compound & functional & shortest nearest-neighbor distance across the interface [Å] & interfacial dipole [eV] \\
\hline
CoSi$_{2}$(111) on GeS(100) & r2SCAN+rVV10 & 2.38 & 0.70 \\